Relaxed structures from a DFT study of Mo on Ti's site at the prismatic ⟨a⟩ edge dislocation in Ti (P63/mmc)

They can include metastable forms and reference structures, such as a clean host or a free molecule. Learned potentials proposed many of the starting structures, and made any amorphous part.

The defect in the dipole's cell (MoTi647), relaxed in PBEsol with the first 422 atoms held:
648
Lattice="39.0903 0 0 1.3669 30.2865 0 0 0 9.1859" pbc="T T T"
Ti 32.385 1.411 0.001
Ti 23.411 1.481 0.001
Ti 35.373 1.464 0.001
Ti 38.375 1.549 0.001
Ti 20.424 1.571 0.001
Ti 2.349 1.72 0.001
Ti 17.387 1.731 0.001
Ti 5.351 1.794 0.001
Ti 8.366 1.8 0.001
Ti 11.387 1.804 0.001
Ti 14.396 1.802 0.001
Ti 24.913 3.932 0.001
Ti 27.893 3.876 0.001
Ti 30.874 3.868 0.001
Ti 33.861 3.909 0.001
Ti 21.937 4.013 0.001
Ti 36.849 3.979 0.001
Ti 0.764 4.079 0.001
Ti 18.945 4.115 0.001
Ti 3.854 4.269 0.001
Ti 6.862 4.295 0.001
Ti 9.87 4.295 0.001
Ti 12.877 4.305 0.001
Ti 15.878 4.289 0.001
Ti 26.432 6.398 0.001
Ti 29.382 6.362 0.001
Ti 32.337 6.375 0.001
Ti 35.302 6.436 0.001
Ti 23.477 6.478 0.001
Ti 38.282 6.525 0.001
Ti 2.228 6.642 0.002
Ti 20.506 6.574 0.001
Ti 17.483 6.685 0.001
Ti 5.391 6.898 0.001
Ti 8.375 6.884 0.002
Ti 11.351 6.891 0.001
Ti 14.333 6.92 0.001
Ti 27.943 8.894 0.002
Ti 30.827 8.877 0.002
Ti 33.71 8.913 0.002
Ti 25.071 8.961 0.001
Ti 36.578 9 0.001
Ti 22.211 9.059 0.001
Ti 39.423 9.109 0.001
Ti 19.377 9.171 0.001
Ti 3.113 9.296 0.001
Ti 16.602 9.344 0.001
Ti 5.839 9.607 0.001
Ti 8.523 9.632 0
Ti 11.192 9.638 0.001
Ti 13.875 9.627 0
Ti 37.869 11.627 0.001
Ti 20.923 11.703 0.001
Ti 1.561 11.802 0.001
Ti 18.141 11.864 0.001
Ti 4.327 12.024 0.001
Ti 15.372 12.058 0
Ti 7.117 12.158 0
Ti 9.85 12.176 0
Ti 12.583 12.172 0
Ti 39.161 14.312 0.001
Ti 2.85 14.49 0
Ti 16.836 14.532 0
Ti 5.649 14.619 0
Ti 14.035 14.642 0
Ti 8.451 14.713 0
Ti 11.234 14.721 0
Ti 1.383 16.986 0.001
Ti 4.19 17.102 0
Ti 15.478 17.134 0
Ti 7.008 17.199 0
Ti 12.66 17.216 0
Ti 9.834 17.254 0
Ti 2.712 19.585 0
Ti 5.546 19.679 0
Ti 8.393 19.742 0
Ti 14.098 19.705 0
Ti 11.25 19.751 0
Ti 1.205 22.046 0.001
Ti 4.048 22.139 0
Ti 6.919 22.209 0
Ti 9.806 22.24 0
Ti 12.693 22.23 0
Ti 15.567 22.177 0
Ti 2.381 24.583 0.001
Ti 17.145 24.63 0.001
Ti 5.343 24.656 0.001
Ti 8.299 24.703 0.001
Ti 11.252 24.716 0.001
Ti 14.201 24.69 0
Ti 39.858 26.967 0.001
Ti 3.774 27.076 0.001
Ti 6.763 27.138 0.001
Ti 15.732 27.129 0.001
Ti 18.709 27.059 0.001
Ti 9.754 27.17 0.001
Ti 12.748 27.167 0.001
Ti 38.268 29.313 0.001
Ti 2.236 29.48 0.001
Ti 20.234 29.476 0.001
Ti 5.241 29.573 0.001
Ti 8.236 29.614 0.001
Ti 11.249 29.623 0.001
Ti 14.257 29.614 0.001
Ti 17.243 29.571 0.001
Ti 33.896 0.686 2.298
Ti 21.884 0.766 2.297
Ti 36.899 0.769 2.298
Ti 0.867 0.935 2.298
Ti 18.854 0.921 2.297
Ti 3.864 1.004 2.298
Ti 6.856 1.041 2.298
Ti 9.875 1.048 2.298
Ti 12.889 1.037 2.298
Ti 15.872 0.995 2.297
Ti 26.385 3.129 2.298
Ti 29.379 3.104 2.298
Ti 32.376 3.125 2.298
Ti 23.403 3.187 2.298
Ti 35.368 3.178 2.298
Ti 20.412 3.292 2.297
Ti 38.373 3.281 2.298
Ti 2.346 3.454 2.298
Ti 5.339 3.489 2.298
Ti 8.357 3.471 2.298
Ti 11.383 3.473 2.298
Ti 14.395 3.491 2.297
Ti 17.376 3.454 2.297
Ti 24.949 5.619 2.298
Ti 27.9 5.572 2.298
Ti 30.854 5.567 2.298
Ti 33.814 5.604 2.298
Ti 22 5.694 2.297
Ti 36.776 5.669 2.298
Ti 0.678 5.772 2.298
Ti 19.022 5.796 2.297
Ti 3.771 5.925 2.298
Ti 6.843 5.861 2.298
Ti 9.865 5.852 2.298
Ti 12.887 5.869 2.298
Ti 15.95 5.94 2.297
Ti 29.377 8.042 2.298
Ti 23.627 8.146 2.298
Ti 26.494 8.072 2.298
Ti 32.266 8.056 2.298
Ti 35.148 8.111 2.298
Ti 20.787 8.239 2.297
Ti 38.002 8.199 2.298
Ti 1.756 8.311 2.298
Ti 7.156 8.42 2.299
Ti 9.861 8.409 2.297
Ti 12.566 8.43 2.298
Ti 17.958 8.35 2.297
Ti 4.507 8.522 2.297
Ti 15.214 8.545 2.297
Ti 22.278 10.708 2.297
Ti 36.501 10.655 2.298
Ti 19.467 10.822 2.297
Ti 39.325 10.765 2.298
Ti 3.027 10.933 2.298
Ti 8.491 11.031 2.296
Ti 11.216 11.036 2.297
Ti 16.682 10.976 2.297
Ti 5.783 11.106 2.297
Ti 13.925 11.126 2.296
Ti 37.844 13.247 2.298
Ti 1.539 13.408 2.297
Ti 18.159 13.468 2.297
Ti 4.312 13.583 2.297
Ti 15.382 13.616 2.296
Ti 7.101 13.678 2.296
Ti 9.845 13.676 2.296
Ti 12.59 13.691 2.296
Ti 39.16 15.911 2.297
Ti 2.842 16.089 2.297
Ti 16.836 16.133 2.297
Ti 5.642 16.208 2.297
Ti 14.029 16.231 2.296
Ti 8.444 16.283 2.297
Ti 11.225 16.29 2.296
Ti 1.352 18.601 2.297
Ti 4.16 18.729 2.297
Ti 6.988 18.82 2.297
Ti 12.653 18.835 2.297
Ti 15.484 18.76 2.297
Ti 9.82 18.866 2.297
Ti 2.621 21.239 2.297
Ti 5.482 21.335 2.297
Ti 8.358 21.395 2.297
Ti 11.242 21.402 2.297
Ti 14.12 21.357 2.297
Ti 39.953 23.716 2.297
Ti 3.851 23.811 2.297
Ti 15.668 23.847 2.297
Ti 6.816 23.886 2.297
Ti 9.772 23.919 2.297
Ti 12.721 23.905 2.297
Ti 2.291 26.268 2.297
Ti 5.279 26.346 2.297
Ti 17.201 26.312 2.297
Ti 8.265 26.399 2.297
Ti 11.247 26.414 2.297
Ti 14.226 26.38 2.297
Ti 36.784 28.528 2.297
Ti 39.85 28.698 2.297
Ti 3.764 28.789 2.297
Ti 6.75 28.849 2.297
Ti 15.731 28.833 2.297
Ti 18.706 28.764 2.297
Ti 9.744 28.885 2.297
Ti 12.745 28.879 2.297
Ti 32.385 1.41 4.594
Ti 23.411 1.481 4.594
Ti 35.373 1.464 4.594
Ti 38.375 1.549 4.594
Ti 20.424 1.571 4.594
Ti 2.349 1.72 4.594
Ti 17.387 1.73 4.594
Ti 5.351 1.794 4.594
Ti 8.366 1.8 4.594
Ti 11.387 1.803 4.594
Ti 14.396 1.802 4.594
Ti 24.913 3.932 4.594
Ti 27.893 3.875 4.594
Ti 30.874 3.868 4.594
Ti 33.861 3.909 4.594
Ti 21.937 4.013 4.594
Ti 36.849 3.979 4.594
Ti 0.764 4.079 4.594
Ti 18.945 4.115 4.594
Ti 3.854 4.269 4.594
Ti 6.862 4.295 4.594
Ti 9.87 4.295 4.594
Ti 12.877 4.305 4.594
Ti 15.878 4.289 4.594
Ti 26.432 6.398 4.594
Ti 29.382 6.362 4.594
Ti 32.337 6.375 4.594
Ti 35.302 6.436 4.594
Ti 23.477 6.478 4.594
Ti 38.282 6.525 4.594
Ti 2.228 6.642 4.595
Ti 20.506 6.574 4.594
Ti 17.483 6.685 4.594
Ti 5.39 6.898 4.594
Ti 8.375 6.884 4.595
Ti 11.351 6.89 4.594
Ti 14.332 6.92 4.594
Ti 27.943 8.894 4.594
Ti 30.827 8.877 4.595
Ti 33.71 8.913 4.595
Ti 25.071 8.961 4.594
Ti 36.578 9 4.594
Ti 22.211 9.059 4.594
Ti 39.423 9.109 4.594
Ti 19.377 9.171 4.594
Ti 3.113 9.296 4.594
Ti 16.602 9.344 4.594
Ti 5.839 9.607 4.594
Ti 8.523 9.632 4.593
Ti 11.192 9.638 4.594
Ti 13.875 9.628 4.593
Ti 37.869 11.626 4.594
Ti 20.923 11.703 4.594
Ti 1.561 11.802 4.594
Ti 18.142 11.864 4.594
Ti 4.327 12.024 4.593
Ti 15.372 12.058 4.593
Ti 7.117 12.158 4.593
Ti 9.85 12.176 4.593
Ti 12.583 12.172 4.593
Ti 39.161 14.313 4.594
Ti 2.85 14.49 4.593
Ti 16.836 14.532 4.593
Ti 5.649 14.619 4.593
Ti 14.035 14.642 4.593
Ti 8.451 14.714 4.593
Ti 11.234 14.721 4.593
Ti 1.383 16.986 4.594
Ti 4.19 17.102 4.593
Ti 15.478 17.134 4.593
Ti 7.008 17.199 4.593
Ti 12.66 17.216 4.593
Ti 9.834 17.254 4.593
Ti 2.712 19.585 4.593
Ti 5.546 19.679 4.593
Ti 8.393 19.742 4.593
Ti 14.098 19.705 4.593
Ti 11.25 19.751 4.593
Ti 1.205 22.046 4.594
Ti 4.048 22.139 4.593
Ti 6.919 22.209 4.593
Ti 9.806 22.24 4.593
Ti 12.693 22.23 4.593
Ti 15.567 22.177 4.593
Ti 2.381 24.582 4.593
Ti 17.145 24.63 4.593
Ti 5.343 24.656 4.594
Ti 8.299 24.703 4.593
Ti 11.252 24.716 4.593
Ti 14.201 24.69 4.593
Ti 39.858 26.967 4.594
Ti 3.774 27.076 4.594
Ti 6.763 27.138 4.594
Ti 15.732 27.129 4.594
Ti 18.709 27.059 4.594
Ti 9.754 27.17 4.594
Ti 12.748 27.167 4.594
Ti 38.268 29.313 4.594
Ti 2.236 29.48 4.594
Ti 20.234 29.476 4.594
Ti 5.241 29.573 4.594
Ti 8.236 29.614 4.594
Ti 11.249 29.623 4.594
Ti 14.257 29.615 4.594
Ti 17.243 29.571 4.594
Ti 33.896 0.685 6.891
Ti 21.884 0.766 6.89
Ti 36.899 0.769 6.89
Ti 0.867 0.935 6.891
Ti 18.854 0.92 6.89
Ti 3.864 1.004 6.89
Ti 6.856 1.041 6.891
Ti 9.875 1.048 6.891
Ti 12.889 1.037 6.89
Ti 15.872 0.995 6.89
Ti 26.385 3.129 6.891
Ti 29.379 3.104 6.891
Ti 32.376 3.125 6.891
Ti 23.403 3.187 6.89
Ti 35.368 3.178 6.891
Ti 20.412 3.292 6.89
Ti 38.373 3.281 6.891
Ti 2.346 3.454 6.891
Ti 5.339 3.489 6.891
Ti 8.357 3.471 6.891
Ti 11.383 3.473 6.891
Ti 14.395 3.491 6.89
Ti 17.376 3.454 6.89
Ti 24.949 5.619 6.891
Ti 27.901 5.572 6.891
Ti 30.854 5.567 6.891
Ti 33.814 5.604 6.891
Ti 22 5.694 6.89
Ti 36.776 5.669 6.891
Ti 0.678 5.773 6.891
Ti 19.022 5.796 6.89
Ti 3.771 5.925 6.891
Ti 6.843 5.861 6.89
Ti 9.865 5.852 6.891
Ti 12.887 5.869 6.891
Ti 15.95 5.94 6.89
Ti 29.377 8.042 6.891
Ti 23.627 8.146 6.891
Ti 26.494 8.072 6.891
Ti 32.266 8.056 6.891
Ti 35.148 8.111 6.891
Ti 20.787 8.239 6.89
Ti 38.002 8.199 6.891
Ti 1.756 8.311 6.891
Ti 7.156 8.42 6.893
Ti 9.861 8.409 6.89
Ti 12.566 8.43 6.89
Ti 17.958 8.35 6.89
Ti 4.507 8.522 6.89
Ti 15.214 8.545 6.89
Ti 22.278 10.708 6.89
Ti 36.501 10.655 6.891
Ti 19.467 10.822 6.89
Ti 39.325 10.765 6.891
Ti 3.027 10.933 6.891
Ti 8.491 11.031 6.889
Ti 11.216 11.037 6.89
Ti 16.682 10.977 6.89
Ti 5.783 11.106 6.89
Ti 13.925 11.126 6.889
Ti 37.844 13.247 6.891
Ti 1.539 13.408 6.89
Ti 18.159 13.468 6.89
Ti 4.312 13.583 6.89
Ti 15.382 13.616 6.889
Ti 7.101 13.678 6.889
Ti 9.845 13.676 6.89
Ti 12.59 13.691 6.889
Ti 39.16 15.911 6.89
Ti 2.842 16.089 6.89
Ti 16.835 16.133 6.89
Ti 5.642 16.209 6.89
Ti 14.029 16.231 6.89
Ti 8.444 16.283 6.89
Ti 11.226 16.29 6.89
Ti 1.352 18.601 6.89
Ti 4.16 18.729 6.89
Ti 6.988 18.82 6.89
Ti 12.653 18.835 6.89
Ti 15.484 18.76 6.89
Ti 9.82 18.866 6.89
Ti 2.621 21.239 6.89
Ti 5.482 21.335 6.89
Ti 8.358 21.395 6.89
Ti 11.242 21.402 6.89
Ti 14.12 21.357 6.89
Ti 39.953 23.716 6.89
Ti 3.851 23.811 6.89
Ti 15.668 23.847 6.89
Ti 6.816 23.886 6.89
Ti 9.772 23.919 6.89
Ti 12.721 23.905 6.89
Ti 2.291 26.268 6.89
Ti 5.279 26.346 6.89
Ti 17.201 26.312 6.89
Ti 8.265 26.399 6.89
Ti 11.247 26.414 6.89
Ti 14.226 26.38 6.89
Ti 36.784 28.528 6.89
Ti 39.85 28.698 6.89
Ti 3.764 28.789 6.89
Ti 6.75 28.849 6.89
Ti 15.731 28.832 6.89
Ti 18.706 28.764 6.89
Ti 9.744 28.885 6.89
Ti 12.745 28.879 6.89
Ti 29.39 1.389 0.003
Ti 29.388 11.422 0.002
Ti 32.221 11.441 0.001
Ti 26.557 11.477 0
Ti 35.053 11.514 0.001
Ti 23.73 11.569 0.003
Ti 27.996 14.014 0.002
Ti 30.776 13.992 0
Ti 33.578 14.045 0
Ti 25.189 14.091 0
Ti 36.383 14.145 0.002
Ti 22.395 14.216 0.002
Ti 19.619 14.382 0.006
Ti 29.374 16.61 0.003
Ti 32.12 16.592 0.003
Ti 23.844 16.729 0.034
Ti 34.913 16.659 0.001
Ti 37.688 16.819 0.001
Ti 25.268 19.194 0.005
Ti 30.714 19.263 0.01
Ti 36.197 19.304 0.002
Ti 19.747 19.526 0.009
Ti 38.982 19.468 0.001
Ti 16.929 19.627 0.003
Ti 21.279 21.995 0.015
Ti 35.354 24.343 0.002
Ti 26.239 24.387 0.04
Ti 29.272 24.432 0.004
Ti 20.119 24.542 0.016
Ti 38.477 24.481 0
Ti 24.731 26.803 0.011
Ti 30.777 26.81 0.011
Ti 33.807 26.789 0.002
Ti 36.799 26.793 0.001
Ti 21.719 26.926 0.001
Ti 29.252 29.232 -0.001
Ti 32.279 29.23 0
Ti 26.244 29.26 0.006
Ti 35.278 29.256 0.003
Ti 27.961 19.267 0.055
Ti 24.091 21.811 0.078
Ti 29.387 21.874 0.063
Ti 24.878 0.692 2.297
Ti 27.872 0.662 2.297
Ti 30.896 0.658 2.297
Ti 27.95 10.546 2.298
Ti 30.806 10.533 2.298
Ti 25.109 10.612 2.297
Ti 33.659 10.575 2.298
Ti 29.374 13.036 2.298
Ti 26.551 13.098 2.298
Ti 32.203 13.064 2.298
Ti 35.026 13.143 2.298
Ti 23.738 13.2 2.297
Ti 20.939 13.316 2.297
Ti 27.98 15.582 2.298
Ti 30.763 15.561 2.297
Ti 33.567 15.629 2.297
Ti 25.194 15.68 2.297
Ti 36.373 15.741 2.298
Ti 22.377 15.825 2.297
Ti 19.61 16 2.297
Ti 26.601 18.111 2.297
Ti 29.383 18.132 2.297
Ti 32.118 18.116 2.297
Ti 34.897 18.203 2.297
Ti 23.864 18.405 2.297
Ti 37.666 18.412 2.297
Ti 21.117 18.509 2.297
Ti 18.305 18.651 2.297
Ti 33.447 20.631 2.297
Mo 28.369 20.682 2.297
Ti 30.816 20.677 2.297
Ti 25.756 20.81 2.297
Ti 36.134 20.927 2.297
Ti 22.696 20.975 2.297
Ti 38.883 21.119 2.297
Ti 19.859 21.181 2.297
Ti 17.002 21.28 2.297
Ti 27.791 23.31 2.297
Ti 30.767 23.414 2.297
Ti 33.746 23.354 2.297
Ti 24.672 23.547 2.297
Ti 36.915 23.604 2.297
Ti 21.681 23.65 2.297
Ti 18.635 23.752 2.297
Ti 26.267 26.021 2.297
Ti 29.23 25.991 2.297
Ti 32.275 25.979 2.297
Ti 35.283 25.987 2.297
Ti 23.196 26.082 2.297
Ti 20.179 26.233 2.297
Ti 38.376 26.166 2.297
Ti 24.717 28.527 2.297
Ti 27.741 28.478 2.297
Ti 30.761 28.489 2.297
Ti 33.779 28.476 2.297
Ti 21.709 28.657 2.297
Ti 27.962 19.267 4.539
Ti 24.091 21.811 4.517
Ti 29.387 21.875 4.531
Ti 26.391 1.418 4.598
Ti 29.39 1.389 4.592
Ti 29.388 11.422 4.594
Ti 32.221 11.441 4.594
Ti 26.557 11.477 4.596
Ti 35.053 11.514 4.595
Ti 23.73 11.569 4.591
Ti 27.996 14.014 4.593
Ti 30.775 13.992 4.595
Ti 33.578 14.045 4.595
Ti 25.189 14.091 4.595
Ti 36.383 14.145 4.594
Ti 22.395 14.216 4.593
Ti 19.619 14.382 4.589
Ti 26.632 16.61 4.601
Ti 29.374 16.611 4.592
Ti 32.12 16.592 4.591
Ti 23.844 16.729 4.561
Ti 34.913 16.659 4.594
Ti 37.688 16.82 4.594
Ti 21.072 16.891 4.598
Ti 18.285 17.036 4.601
Ti 25.269 19.194 4.589
Ti 33.439 19.159 4.599
Ti 30.714 19.264 4.584
Ti 36.197 19.304 4.592
Ti 22.533 19.384 4.637
Ti 19.747 19.526 4.585
Ti 38.982 19.468 4.593
Ti 16.929 19.627 4.591
Ti 34.741 21.74 4.597
Ti 32.104 21.872 4.612
Ti 37.468 21.932 4.596
Ti 21.28 21.995 4.579
Ti 18.435 22.095 4.601
Ti 35.353 24.343 4.592
Ti 23.131 24.409 4.621
Ti 26.239 24.386 4.554
Ti 29.272 24.431 4.59
Ti 32.302 24.427 4.598
Ti 20.119 24.542 4.578
Ti 38.477 24.481 4.594
Ti 24.731 26.803 4.584
Ti 27.741 26.803 4.614
Ti 30.776 26.81 4.584
Ti 33.807 26.789 4.592
Ti 36.799 26.793 4.594
Ti 21.719 26.926 4.594
Ti 29.252 29.232 4.595
Ti 32.279 29.229 4.595
Ti 23.26 29.328 4.599
Ti 26.244 29.26 4.589
Ti 35.278 29.256 4.592
Ti 26.709 21.846 4.808
Ti 24.868 0.685 6.89
Ti 27.883 0.663 6.89
Ti 30.895 0.661 6.891
Ti 27.951 10.545 6.891
Ti 30.807 10.533 6.891
Ti 25.107 10.611 6.89
Ti 33.659 10.575 6.891
Ti 29.375 13.031 6.891
Ti 26.552 13.1 6.891
Ti 32.204 13.063 6.891
Ti 35.026 13.146 6.891
Ti 23.736 13.187 6.89
Ti 20.933 13.316 6.89
Ti 27.98 15.583 6.89
Ti 30.763 15.564 6.89
Ti 33.562 15.637 6.891
Ti 25.169 15.686 6.89
Ti 36.371 15.743 6.89
Ti 22.395 15.813 6.89
Ti 19.613 15.975 6.89
Ti 26.636 18.137 6.89
Ti 29.355 18.123 6.89
Ti 32.088 18.107 6.89
Ti 23.85 18.247 6.89
Ti 34.89 18.208 6.89
Ti 37.661 18.413 6.89
Ti 21.062 18.506 6.89
Ti 18.298 18.671 6.89
Ti 30.744 20.649 6.89
Ti 33.41 20.637 6.89
Ti 25.318 20.681 6.89
Ti 28.101 20.663 6.89
Ti 36.123 20.918 6.89
Ti 22.675 21.095 6.89
Ti 38.882 21.117 6.89
Ti 19.869 21.168 6.89
Ti 16.991 21.278 6.89
Ti 24.776 23.422 6.891
Ti 30.79 23.412 6.891
Ti 33.752 23.357 6.89
Ti 27.799 23.49 6.89
Ti 36.912 23.603 6.89
Ti 21.586 23.658 6.89
Ti 18.633 23.77 6.89
Ti 26.213 25.99 6.89
Ti 29.287 26.005 6.89
Ti 32.282 25.995 6.89
Ti 35.282 25.987 6.89
Ti 23.206 26.099 6.89
Ti 20.183 26.219 6.89
Ti 38.377 26.167 6.89
Ti 24.733 28.511 6.89
Ti 27.73 28.497 6.89
Ti 30.764 28.481 6.89
Ti 33.788 28.479 6.89
Ti 21.699 28.654 6.89
Ti 26.709 21.846 8.972
Ti 22.533 19.384 9.144
Ti 26.391 1.418 9.183
Ti 26.632 16.61 9.18
Ti 21.072 16.891 9.182
Ti 18.285 17.036 9.179
Ti 33.439 19.159 9.181
Ti 34.741 21.74 9.184
Ti 32.104 21.872 9.166
Ti 37.468 21.932 9.184
Ti 18.435 22.095 9.179
Ti 23.13 24.409 9.159
Ti 32.303 24.427 9.183
Ti 27.741 26.803 9.166
Ti 23.26 29.328 9.181
